| Formula | Symmetry | Theory | Remark | Formation energy from the elements [eV per atom] |
|---|---|---|---|---|
| CoMoF6 | R-3 | DFT (r2SCAN) | not the ground state | -2.5 |
| monoclinic Ba2Bi2O2Te3 | C2/m | DFT (LDA) | doubtful: it includes the strain energy of another functional's geometry | -1.5 |